Computed values

monolayer SnS2 on a polar monolayer of CuGaP2Se6, √3×√3 on 1×1 cells, rotated by 30°, the polar layer strained to fit, as the polar layer's dipole switches from away from SnS2 to toward it; r2SCAN+rVV10 (remark: not checked against measurements); (E_final − E_initial)/A -1.31 meV/Å^2; change in the electrostatic potential step ΔV (vacuum above minus vacuum below) 0.640 V; Δ[E_CBM(SnS2) − E_CBM(polar layer)] -0.250 eV; change in the average electrostatic potential at the SnS2 atoms relative to that at the polar-layer atoms 0.290 V
PtSe2/In2Te3 heterobilayer with polar α-In2Se3-type In2Te3, 2×2 on √3×√3 cells at 30° twist, polar layer strained to fit, change on reversing P from away from PtSe2 to toward it; rev-vdW-DF2 (remark: not checked against measurements; sensitive to the choice of valence shells); (E_final − E_initial)/A 1.28 meV/Å^2